DFT results

* Ba3In7Sn4 (C2/m, monoclinic): r2SCAN meta-GGA states at the Fermi level 0.37 per eV per atom
* Hf2TiNiPd3As4 (Pm, monoclinic): r2SCAN meta-GGA states at the Fermi level 0.091 per eV per atom
* La6PSe3S2 (C2/m): r2SCAN+rVV10 states at the Fermi level 0.48 per eV per atom
* Ca4Pd7Au6 (Im-3m): r2SCAN meta-GGA states at the Fermi level 0.26 per eV per atom
* Ta3Ni20B6 (Fm-3m, cubic): r2SCAN meta-GGA states at the Fermi level 0.63 per eV per atom
* Ca8PdAg2 (Cm): r2SCAN meta-GGA states at the Fermi level 0.70 per eV per atom
* ThCr2Si2-type PrCo2P2: r2SCAN meta-GGA states at the Fermi level 0.47 per eV per atom
* Pd2SnSb (Pbcm, orthorhombic): r2SCAN meta-GGA states at the Fermi level 0.40 per eV per atom
* V2Mo6Al (C2/m, monoclinic): r2SCAN meta-GGA states at the Fermi level 0.75 per eV per atom
* Ti3WGa2 (P4/mmm, tetragonal): r2SCAN meta-GGA states at the Fermi level 0.44 per eV per atom
* Mg5In5Sn2 (C2/m, monoclinic): r2SCAN meta-GGA states at the Fermi level 0.37 per eV per atom
* Y2Pt3Si2 (Pbam, orthorhombic): r2SCAN meta-GGA states at the Fermi level 0.23 per eV per atom
* W2RuB2 (P4/mnc): r2SCAN meta-GGA states at the Fermi level 0.27 per eV per atom
* ScMoGa (Imma, orthorhombic): r2SCAN meta-GGA states at the Fermi level 0.65 per eV per atom
* Ti2Ta4V (P-1): r2SCAN meta-GGA states at the Fermi level 1.15 per eV per atom
* La2Pd3PtIn2 (P3m1, trigonal): r2SCAN meta-GGA states at the Fermi level 0.46 per eV per atom